r2SCAN+rVV10 run on clean β-Si3N4(0001) surface, gain peak (mostly the antisymmetric deformation of CH3 bonded to N; the lower in wavenumber of 2 such) in the infrared difference spectrum (after less before, reacting groups only, field normal to the surface, 20 cm-1 line width) of the step SiMe3(NMe2) → SiMe3* + NMe2*, in-plane cell area of 1.5 nm² (remark: such values missed their lab check in r2SCAN+rVV10; the product may have lower forms) finished: harmonic frequency = 1463 cm-1
DFT (PBEsol) run on OH-terminated α-cristobalite SiO2(101) with 4.9 single Si-OH groups per nm², band of the O-H stretch of hydrogen-bonded OH bonded to Hf and Si (one mode per cell) at the reacting site before the step O-HfI3* + NH3 → O-HfI2(NH2)* + HI (earlier: HfI4 binds at O-H and loses I as HI), in-plane cell area of 1.6 nm² (remark: such values missed their lab check in r2SCAN+rVV10) finished: harmonic frequency = 3184 cm-1
rev-vdW-DF2 run on otherwise H-covered Si(001)-2×1, band of the Ge-H stretch of GeH bonded to Ge and two Si (one mode per cell) at the reacting site before the step Br* + H* → HBr(g) (at the two atoms of one dimer (Ge-Br and Ge-H)), 2.4 nm² cell finished: harmonic frequency = 1995 cm-1
HSE06 at r2SCAN's lattice run on polar orthorhombic HfO2 (space group Pca21), N–Al complex (N_{O}–Al_{Hf}), charge +3, at a 3-fold site of O, C1 symmetry, local vibrational mode: the highest of 2 (remark: its lab check passed, but had no case like this) finished: harmonic vibrational frequency = 1243 cm-1
rev-vdW-DF2 run on Mo(110), with half a layer of O in threefold hollows (2×1), band of the symmetric Mo-N stretch of N bonded to two C and two Mo (mixed with the torsion of CH3 bonded to N; motion of the slab's own bonds; one mode per cell) at the reacting site after the step SiMe3(NMe2) → SiMe3* + NMe2*, 1.1 nm² cell (remark: such values missed their lab check in r2SCAN+rVV10; the product may have lower forms; less sure, as it couples to atoms that were held) finished: harmonic frequency = 337 cm-1
rev-vdW-DF2 run on bare iridium (111) substrate, band of the symmetric B-F stretch of F bonded to B (one mode per cell) at the reacting site before the step F* + BF2* → BF3 (earlier: BF3 dissociates at its bond to F), in-plane cell area of 1.0 nm² (remark: such values missed their lab check in r2SCAN+rVV10) finished: harmonic frequency = 1075 cm-1
rev-vdW-DF2 run on bare ruthenium (0001) substrate, band of the symmetric Ru-Mo stretch of Mo bonded to three Cl and four Ru (mixed with the motion of the slab's own bonds; Mo-Cl stretch of Cl bonded to Mo and Ru; one mode per cell) at the reacting site after the step MoCl4* → MoCl3* + Cl* (earlier: MoCl5 dissociates at its bond to Cl), in-plane cell area of 1.0 nm² (remark: such values missed their lab check in r2SCAN+rVV10; the product may have lower forms) finished: harmonic frequency = 301 cm-1